Simulation summary

At the rev-vdW-DF2 level, HCOOH* dissociation to COOH* and H* on the Ru(10$\bar{1}$5) surface with 1.8 preadsorbed EtCp ligands per nm² (1.69 nm² cell) (remark: this method missed its lab check on clean surfaces' barriers; an adsorbed state may be short-lived; the saddle is mainly another motion than the bond's breaking) shows an activation energy from the adsorbed reactant of 0.15 eV. According to rev-vdW-DF2, HCOOH* dissociation to CHOH* + O* on PF$_{3}$/Ir(111) with 2.9 PF$_{3}$ species/nm² (1.03 nm² cell) (remark: this method missed its lab check on clean surfaces' barriers) has an activation energy from the adsorbed reactant of 0.98 eV, a reverse barrier referenced to the products adsorbed separately of 0.74 eV and a TS energy shift, covered minus clean surface, gas-referenced of 0.06 eV. At the r2SCAN+rVV10//rev-vdW-DF2 level, the reaction Rh(EtCp)(chd)* → Rh(EtCp)* + chd* on Rh(111) precovered with 10.2 H per nm² (1.57 nm² cell, chd: 1,3-cyclohexadiene) (remark: the same calculation in rev-vdW-DF2 missed its lab check on clean surfaces' barriers; the energy of spin polarization is rev-vdW-DF2's; DFT didn't follow the whole path; the slab's lower magnetic state isn't used) shows an activation energy from the adsorbed reactant of 2.11 eV and an E$_{TS}$ − E(gas-phase reactant) of 0.47 eV.